Computed values

BEEF-vdW gives K$_{2}$EuGeSe$_{5}$ (P2$_{1}$/c, No. 14) a magnetic moment of 0.78 μ_B/atom.
r2SCAN, Reuss's bound at 300 K predicts that fluorite-type strontium fluoride has a bulk modulus B of 69 GPa. As measured, it has a bulk modulus of 68.08 GPa (fluorite, 300 K, isothermal, ultrasonic pulse).